Calculated properties

Q: What does HSE06 on r2SCAN geometries give for an O atom (bonded to 1 In, 1 Ga and 2 Zn; 2.87 Å from the defect) at an O vacancy (charge 0; the missing O was bonded to 1 In, 2 Ga and 1 Zn; nearest metals Ga at 1.6 Å, In at 2.1 Å, Ga at 2.2 Å, Zn at 2.5 Å and Ga at 2.9 Å) in amorphous InGaZnO4 of low density (4.75 g/cm³) (remark: such values missed their lab check; a learned potential made the glass)?
A: The C_Q(¹⁷O) is 2.65 MHz.